First-principles data

Formula  Case  Functional  Remark  Desorption energy E_des (gaseous product) [eV]
hydroxylated α-cristobalite SiO2(101) with 4.9 single silanols per nm²  reaction O-Co(C5H5)* + HCOOH → O-Co(O2CH)* + CpH (co-reactant's ligand exchange; following O-H* + CoCp2 → O-Co(C5H5)* + CpH; the grafted Co is bonded to one O and one OH of the surface), surface cell area 1.63 nm²  rev-vdW-DF2//r2SCAN+rVV10  not checked against measurements; the reference surface isn't in its lowest form  0.58